Calculated properties

[r2SCAN+rVV10 with HSE06 band edges] HfIr3(111)/HfS2(0001) (remark: this method failed a lab check: a barrier's change between two metals on one substrate): electron barrier height = 0.24 eV, hole barrier height = 1.61 eV